NiO8Te3Zn (C2, #5) | r2SCAN+U | bulk over shear modulus 1.86 | longitudinal sound speed 4.12 km/s | transverse sound speed 2.31 km/s | mean sound speed 2.57 km/s | Debye temperature 314 K | minimum lattice thermal conductivity 0.82 W/(m K)